Calculations on a single Ru adatom on monolayer WSe$_{2}$ under 1.5% of biaxial tension with r²SCAN+rVV10 (remark: this method missed its lab check on metal adatoms) yield an adsorption energy from the free atom (negative if bound) of -2.269 eV. Calculations on a single P adatom on Ru(0001) with r²SCAN+rVV10 (remark: not checked against measurements) yield an adsorption energy from the free atom (negative if bound) of -5.797 eV. Calculations on a single Ga adatom on monolayer WS2 with HSE06+D3(BJ)//r²SCAN+rVV10 (remark: the same calculation in r2SCAN+rVV10 missed its lab check on metal adatoms) yield an adsorption energy from the free atom (negative if bound) of -1.105 eV. With RPBE, we obtain for a single gallium atom on the (111) face of iridium (remark: the same calculation in r2SCAN+rVV10 missed its lab check on metal adatoms) an adsorption energy from the free atom (negative if bound) of -3.152 eV.